First-principles data

- amorphous In-Zn-O with In:Zn = 1:5, O atom (neighbours Zn at 1.88 Å (which has 4 O), Zn at 1.91 Å (4 O), Zn at 1.91 Å (3 O); 3.13 Å from the defect) at an O vacancy (charge +1; the missing O was bonded to 4 Zn; nearest metals Zn at 1.8 Å, Zn at 2.1 Å, Zn at 2.3 Å, Zn at 2.6 Å and Zn at 3.6 Å): DFT (r2SCAN) (remark: a learned potential made the glass; it may ionize in a larger cell; this form is never the stable one in HSE06) atomic s spin population ρs in the PAW sphere 0.007 electrons, p contribution to the atom's net spin in its projector augmented-wave (PAW) sphere 0.050 electrons
- amorphous Ga-Zn oxide (Ga:Zn = 1:5), Zn atom (neighbours O at 1.87, 1.91 and 2.00 Å; nearest metal Zn at 2.87 Å; 4.93 Å from the defect) at an O vacancy holding one H (charge 0; as H on metal; the missing O was bonded to 4 Zn; nearest metals Zn at 1.8 Å, Zn at 1.8 Å, Zn at 2.2 Å, Zn at 2.7 Å and Zn at 3.3 Å): DFT (r2SCAN) (remark: a learned potential made the glass; it may ionize in a larger cell; this form is never the stable one in HSE06) atomic s spin population ρs in the PAW sphere 0.003 electrons, p contribution to the atom's net spin in its projector augmented-wave (PAW) sphere 0.001 electrons, on-site d spin population (PAW sphere) 0.001 electrons
- low-density a-InGaZnO4 (ρ = 5.24 g/cm³), In atom (neighbours O at 2.05, 2.08, 2.14, 2.15 and 2.18 Å; nearest metal Zn at 3.03 Å; 5.15 Å from the defect) at an O vacancy holding one H (charge 0; as H on metal; the missing O was bonded to 1 Ga and 2 Zn; nearest metals Ga at 1.7 Å, Zn at 1.8 Å, Zn at 1.8 Å, In at 3.1 Å and Zn at 3.5 Å): HSE06 on r²SCAN geometries (remark: a learned potential made the glass; it may ionize in a larger cell; this form is never the stable one in HSE06) atomic s spin population ρs in the PAW sphere 0.003 electrons, p contribution to the atom's net spin in its projector augmented-wave (PAW) sphere 0.002 electrons, on-site d spin population (PAW sphere) 0.001 electrons
- amorphous In-Zn oxide (In:Zn = 5:1), Zn atom (neighbours O at 1.94, 2.03 and 2.07 Å; H at 1.72 and 1.77 Å; nearest metal Zn at 2.82 Å; 1.72 Å from the defect) at an O vacancy holding two H (charge +1; as two H on metals; the missing O was bonded to 4 In and 1 Zn; nearest metals Zn at 1.9 Å, In at 2.4 Å, In at 2.6 Å, In at 2.8 Å and In at 2.8 Å): DFT (r2SCAN) (remark: a learned potential made the glass; the structure isn't a minimum in HSE06; this form is never the stable one in HSE06) atomic s spin population ρs in the PAW sphere -0.013 electrons, p contribution to the atom's net spin in its projector augmented-wave (PAW) sphere -0.006 electrons, on-site d spin population (PAW sphere) 0.070 electrons
- amorphous InGaZnO_x (In/Ga/Zn molar ratio 1/3/2), Zn atom (neighbours O at 2.02, 2.07, 2.12, 2.12 and 2.15 Å; nearest metal Zn at 3.02 Å; 4.41 Å from the defect) at interstitial H (charge 0; as H on metal; nearest metals Zn at 1.6 Å, Ga at 2.5 Å, Zn at 2.8 Å, Ga at 3.0 Å and In at 3.2 Å): DFT (r2SCAN) (remark: a learned potential made the glass; the structure isn't a minimum in HSE06; this form is never the stable one in HSE06) atomic s spin population ρs in the PAW sphere -0.001 electrons, p contribution to the atom's net spin in its projector augmented-wave (PAW) sphere 0.000 electrons, on-site d spin population (PAW sphere) 0.003 electrons
- amorphous InGaZnO_x (In/Ga/Zn molar ratio 2/3/1), Zn atom (neighbours O at 1.87, 1.93 and 1.99 Å; nearest metal Ga at 3.06 Å; 2.1 Å from the defect) at an O vacancy holding one H (charge 0; as H on metal; the missing O was bonded to 2 Ga and 1 Zn; nearest metals Zn at 2.1 Å, In at 2.1 Å, In at 2.5 Å, Ga at 3.2 Å and Ga at 3.6 Å): HSE06 on r²SCAN geometries (remark: a learned potential made the glass; this form is never the stable one in HSE06) atomic s spin population ρs in the PAW sphere 0.006 electrons, p contribution to the atom's net spin in its projector augmented-wave (PAW) sphere 0.012 electrons, on-site d spin population (PAW sphere) 0.010 electrons
- amorphous InGaZnO_x (In/Ga/Zn molar ratio 1/2/1), O atom (neighbours Ga at 1.82 Å (which has 4 O), Zn at 1.99 Å (4 O), In at 2.16 Å (4 O); 3.06 Å from the defect) at an O vacancy (charge +1; the missing O was bonded to 1 In and 2 Ga; nearest metals Ga at 1.7 Å, In at 1.8 Å, Ga at 2.8 Å, Zn at 3.3 Å and Ga at 3.4 Å): LAK on r²SCAN geometries (remark: a learned potential made the glass; this form is never the stable one in HSE06) atomic s spin population ρs in the PAW sphere 0.005 electrons, p contribution to the atom's net spin in its projector augmented-wave (PAW) sphere 0.074 electrons
- amorphous InGaZnO_x (In/Ga/Zn molar ratio 2/1/2), In atom (neighbours O at 2.13, 2.13, 2.16, 2.21, 2.21 and 2.42 Å; nearest metal In at 3.16 Å; 4.59 Å from the defect) at an O vacancy (charge +1; the missing O was bonded to 1 In, 1 Ga and 1 Zn; nearest metals Zn at 1.8 Å, In at 1.9 Å, Ga at 2.4 Å, Zn at 3.0 Å and In at 3.3 Å): DFT (r2SCAN) (remark: a learned potential made the glass; this form is never the stable one in HSE06) atomic s spin population ρs in the PAW sphere 0.002 electrons, p contribution to the atom's net spin in its projector augmented-wave (PAW) sphere 0.001 electrons, on-site d spin population (PAW sphere) 0.001 electrons
- amorphous InGaZnO_x (In/Ga/Zn molar ratio 4/1/1), Zn atom (neighbours O at 1.88, 1.90 and 2.05 Å; nearest metal In at 2.90 Å; 1.92 Å from the defect) at an O vacancy holding one H (charge 0; as H on metal; the missing O was bonded to 2 In, 1 Ga and 1 Zn; nearest metals Zn at 1.9 Å, In at 1.9 Å, Zn at 2.7 Å, In at 2.7 Å and In at 3.5 Å): DFT (r2SCAN) (remark: a learned potential made the glass; it may ionize in a larger cell; this form is never the stable one in HSE06) atomic s spin population ρs in the PAW sphere 0.046 electrons, p contribution to the atom's net spin in its projector augmented-wave (PAW) sphere 0.050 electrons, on-site d spin population (PAW sphere) 0.008 electrons
- amorphous Ga2O3, O atom (neighbours Ga at 1.84 Å (which has 4 O), Ga at 1.95 Å (4 O), Ga at 2.06 Å (5 O); 3.09 Å from the defect) at an O vacancy holding one H (charge 0; as H on metal; the missing O was bonded to 3 Ga; nearest metals Ga at 1.6 Å, Ga at 2.0 Å, Ga at 2.1 Å, Ga at 3.3 Å and Ga at 3.4 Å): LAK on r²SCAN geometries (remark: a learned potential made the glass; this form is never the stable one in HSE06) atomic s spin population ρs in the PAW sphere 0.006 electrons, p contribution to the atom's net spin in its projector augmented-wave (PAW) sphere 0.040 electrons
- amorphous InGaZnO_x (In/Ga/Zn molar ratio 3/1/2), O atom (neighbours In at 2.08 Å (which has 5 O), In at 2.08 Å (4 O), In at 2.18 Å (5 O); 3.31 Å from the defect) at an O vacancy (charge +1; the missing O was bonded to 2 In and 1 Ga; nearest metals In at 1.9 Å, In at 2.1 Å, Ga at 2.3 Å, In at 3.3 Å and In at 3.7 Å): HSE06 on r²SCAN geometries (remark: a learned potential made the glass; it may ionize in a larger cell; this form is never the stable one in HSE06) atomic s spin population ρs in the PAW sphere 0.005 electrons, p contribution to the atom's net spin in its projector augmented-wave (PAW) sphere 0.054 electrons
- amorphous Ga-Zn-O with Ga:Zn = 5:1, O atom (neighbours Ga at 1.82 Å (which has 5 O), Ga at 1.85 Å (4 O), Zn at 2.14 Å (4 O); 1.62 Å from the defect) at an O vacancy holding one H (charge 0; as H on metal; the missing O was bonded to 2 Ga and 2 Zn; nearest metals Zn at 1.8 Å, Ga at 1.9 Å, Zn at 2.2 Å, Ga at 2.3 Å and Ga at 3.2 Å): LAK on r²SCAN geometries (remark: a learned potential made the glass; this form is never the stable one in HSE06) atomic s spin population ρs in the PAW sphere 0.005 electrons, p contribution to the atom's net spin in its projector augmented-wave (PAW) sphere 0.108 electrons
- amorphous InGaZnO_x (In/Ga/Zn molar ratio 1/3/6), Ga atom (neighbours O at 1.79, 1.84 and 1.87 Å; nearest metal Ga at 2.62 Å; 2.55 Å from the defect) with the most spin in its sphere at an O vacancy (charge +1; the missing O was bonded to 1 Ga and 3 Zn; nearest metals Zn at 2.1 Å, Zn at 2.2 Å, Zn at 2.5 Å, Ga at 2.5 Å and Ga at 3.1 Å): DFT (r2SCAN) (remark: a learned potential made the glass; this form is never the stable one in HSE06) atomic s spin population ρs in the PAW sphere 0.053 electrons, p contribution to the atom's net spin in its projector augmented-wave (PAW) sphere 0.102 electrons, on-site d spin population (PAW sphere) 0.020 electrons
- amorphous Ga-Zn oxide (Ga:Zn = 1:1), Ga atom (neighbours O at 1.84, 1.85, 1.89 and 1.92 Å; nearest metal Ga at 3.14 Å; 4.67 Å from the defect) at an O vacancy (charge +1; the missing O was bonded to 2 Ga and 1 Zn; nearest metals Ga at 1.9 Å, Zn at 1.9 Å, Ga at 2.5 Å, Zn at 3.0 Å and Ga at 3.4 Å): HSE06 on r²SCAN geometries (remark: a learned potential made the glass; this form is never the stable one in HSE06) atomic s spin population ρs in the PAW sphere 0.001 electrons, p contribution to the atom's net spin in its projector augmented-wave (PAW) sphere 0.002 electrons, on-site d spin population (PAW sphere) 0.001 electrons
- amorphous Ga-Zn-O with Ga:Zn = 1:2, Zn atom (neighbours O at 1.98, 2.03, 2.05, 2.12 and 2.27 Å; H at 1.72 Å; nearest metal Zn at 2.73 Å; 1.72 Å from the defect) at interstitial H (charge 0; as H on metal; nearest metals Zn at 1.7 Å, Ga at 1.9 Å, Ga at 2.7 Å, Zn at 2.9 Å and Ga at 2.9 Å): HSE06 on r²SCAN geometries (remark: a learned potential made the glass; the structure isn't a minimum in HSE06; this form is never the stable one in HSE06) atomic s spin population ρs in the PAW sphere -0.007 electrons, p contribution to the atom's net spin in its projector augmented-wave (PAW) sphere 0.001 electrons, on-site d spin population (PAW sphere) 0.059 electrons
- amorphous In-Zn-O with In:Zn = 1:2, O atom (neighbours Zn at 1.97 Å (which has 4 O), Zn at 2.02 Å (4 O), Zn at 2.03 Å (4 O), In at 2.10 Å (4 O); 3.08 Å from the defect) at an O vacancy (charge +1; the missing O was bonded to 1 In and 3 Zn; nearest metals Zn at 1.7 Å, In at 1.8 Å, Zn at 2.2 Å, Zn at 2.7 Å and In at 3.2 Å): LAK on r²SCAN geometries (remark: a learned potential made the glass; it may ionize in a larger cell; this form is never the stable one in HSE06) atomic s spin population ρs in the PAW sphere 0.007 electrons, p contribution to the atom's net spin in its projector augmented-wave (PAW) sphere 0.077 electrons